| Crystal | Case | Method | Remark | Zirconium 3d5/2 ionisation energy referred to the adsorbate-free surface's vacuum level after calibration against a single measured line [eV] |
|---|---|---|---|---|
| hydroxylated monoclinic ZrO2(-111), with 4.5 bridging OH per nm² | surface Zr atom (bonded to 6 O; 1.4 Å below the adsorbate-free surface's top heavy atom) beside intact adsorbed SiMe3(NMe2), coverage 0.75 per nm² | r2SCAN ΔSCF on r2SCAN+rVV10 geometries | its lab check passed, but had no case like this; its calibration, in a metal, may not carry over; a bond of the surface opens; less sure for a transition metal in a compound | 186.38 |